Computed values

When Cl randomly substituted for Cu in AlCu [C2/m, #12] (concentration 12% on the copper sublattice, 6.0 per 100 sites overall) is calculated with r²SCAN on PBEsol geometries (remark: the lattice partly rebuilt itself on relaxing), the approx. Al share of PDOS(EF) is 29 %, the approx. Cu share of PDOS(EF) is 67 % and the approx. Cl share of PDOS(EF) is 4 %. We ran r²SCAN on PBEsol geometries on Mg randomly substituted for Ru in ruthenium (Ru) [P63/mmc, #194] (3.1 defects per 100 lattice sites) and found that its approx. Ru share of PDOS(EF) is 100 % and its approx. Mg share of PDOS(EF) is 0.0 %.